With scalar-relativistic LDA, we obtain for a pair of neutral N and La atoms in vacuum (lowest state found, impact parameter b = 0, vs. Ecm) (remark: not checked against measurements) a distance of closest approach (at 1 eV) of 1.330 Å, a distance of closest approach (at 3 eV) of 1.299 Å, a distance of closest approach (at 10 eV) of 1.220 Å, a distance of closest approach (at 30 eV) of 1.092 Å, a distance of closest approach (at 100 eV) of 0.894 Å and a distance of closest approach (at 300 eV) of 0.672 Å.

With r2SCAN+rVV10, we obtain for CO adsorbed on bare GaAs(110) (coverage 0.74 per nm², intact) (remark: this method missed its lab check) an adsorption energy (negative if bound) of -0.49 eV.